Calculated properties

Within r2SCAN meta-GGA, near-interfacial V_O defect with one F atom added, a-HfO2 on a-InGa3Zn2O8 (1.4 Å into the amorphous InGa3Zn2O8 from interface 1) (remark: one site in one model; includes a wider rearrangement of the stack; a lower state of another sort isn't counted; a lower structure may be missing; not checked against measurements) is found to have a binding energy (positive if bound) relative to interstitial F 5.4 Å into the amorphous InGa3Zn2O8 (Fermi level at the VBM of amorphous InGa3Zn2O8) of 0.53 eV.
Within binary-encounter-Bethe (BEB) theory on Hartree-Fock orbitals with an ωB97M-V threshold, gaseous AlMeBr2 (name: dibromo(methyl)aluminium) (remark: this method missed its lab check) is found to have a peak total electron-impact ionization cross section of 13.4 Å².
Within r2SCAN meta-GGA, a free-standing 0.85 nm thick (100) film of Mo2N [I41/amd] (4 atomic layers) is found to have a density of states at the Fermi level of 0.493 states/(eV atom).
Within HSE06//r²SCAN+rVV10, Mo/InAs(110) (single adatom, bare surface) (remark: the same calculation in r2SCAN+rVV10 missed its lab check on barriers; the adatom is metastable, as it's lower once it enters or rearranges the surface; it may sink or react before it hops; it lies within the top layers, so is no ordinary adatom; functionals disagree on its spin) is found to have a hopping diffusion barrier in the easiest direction of 0.601 eV.
A Zn atom (bonded to 4 O; 3.92 Å from the defect) at an O vacancy (charge 0; the missing O was bonded to 1 Ga and 3 Zn; nearest metals Zn at 1.4 Å, Ga at 1.7 Å, Zn at 2.5 Å, Zn at 2.7 Å and Zn at 2.8 Å) in amorphous Ga-Zn oxide (Ga:Zn = 1:2) was studied in r2SCAN meta-GGA (remark: such values missed their lab check; a learned potential made the glass), where its quadrupole coupling C_Q of ⁶⁷Zn equals 30.1 MHz and its field-gradient asymmetry η equals 0.52.
Within DD-PBE0 on HSE06 geometries, the Zr_Hf-Si_Hf complex in polar orthorhombic hafnium(IV) oxide [No. 29] (charge +1, spin 1/2, about C1 symmetry, nucleus: Hf with 7 O at 2.10 to 2.24 Å, 3.62 Å from the atom with the most spin) (remark: the electron may be partly the host's own) is found to have a net spin on the atom (in its Voronoi cell) of -0.001 electrons.
Within r2SCAN meta-GGA, an In atom (bonded to 6 O; 3.14 Å from the defect) at an O vacancy (charge +2; the missing O was bonded to 1 In and 2 Ga; nearest metals Ga at 1.8 Å, Ga at 2.3 Å, In at 2.5 Å, In at 3.1 Å and In at 3.4 Å) in amorphous In-Ga oxide (In:Ga = 1:1) (remark: not checked against measurements; a learned potential made the glass; without the cell's charged background, about 0.2 eV higher per unit of positive charge; with the core hole its sign may differ) is found to have an initial-state In 1s binding-energy shift (relative to its element's mean in the defect-free film) of -0.14 eV and an initial-state In 1s binding-energy shift (relative to the same atom without the defect) of -0.31 eV.
the aqueous conversion of [Cd(C2H3O2)(OH)(H2O)3] (octahedral, singlet, ligand bound by 2 carboxyl O) to [Cd(C2H3O2)(OH)(H2O)4] (octahedral, singlet, ligand bound by 1 carboxyl O) (balanced by liquid water; ligand, in any protonation state: acetate) was studied in ωB97M-V/SMD//B3LYP-D4 with 12 explicit outer waters and a learned potential's vibrations (remark: not checked against measurements; unsure by about 10 kJ/mol), where its standard Gibbs energy change at 25 °C equals 1.0 kJ/mol.
the reaction NH2OH + SiH(SiH3)(OSiH3)2 → Si(ONH2)(SiH3)(OSiH3)2 + H2 in aqueous solution (undissociated molecules at 1 mol/L in pure water, no explicit solvent) was studied in ωB97M-V/SMD//B3LYP-D4 (remark: checked against only a few measurements), where its Gibbs energy of reaction at 25 °C equals -82.8 kJ/mol and its electronic energy of reaction equals -87.8 kJ/mol.
Within rev-vdW-DF2, inward migration of atomic fluorine at the (100) surface of rhodium (1.7 F atoms/nm², from its most stable site on the surface to that 2.15 to 4.3 Å deep) (remark: not checked against measurements; the saddle leads to a state with a displaced host atom) is found to have an overall barrier (without zero-point energy) of 5.43 eV, a zero-point correction to the barrier of 0.01 eV and a rate prefactor (300 °C) of 1e+12 s⁻¹.
Within B3LYP-D4/C-PCM, the HF-assisted oxidation by H2O2 in water of the Ge-Si bond in a GeH(OH)2-SiH3 cluster representing SiGe (3 further explicit waters, etchant at 1 mol/L, its parts already together, multistep oxidation) (remark: this method missed its lab check; B3LYP-D4 and ωB97M-V disagree, so the saddle may be misplaced; ωB97M-V's barriers for Ge and SiGe are far above those from measured etch rates) is found to have a Gibbs energy rise at 25 °C (between the two points that set ωB97M-V's barrier) of 41.8 kJ/mol.
Within ωB97M-V/SMD//B3LYP-D4, the third intermediate in the aqueous cleavage of the Si-O bond of Si(OH)3-OSi(CH3)3 (a cluster model of a silylated oxide or low-k film) by HF with H3O⁺ (3 further explicit waters, etchant at 1 mol/L, its parts already together, associative path; at this point: adduct) is found to have a Si-O Wiberg bond order (bond to the leaving group) of 0.40, an intrinsic atomic orbital charge on the central Si of 1.93 e, an intrinsic atomic orbital charge on the leaving O of -0.81 e and a Si-F Wiberg bond order (new bond) of 0.52.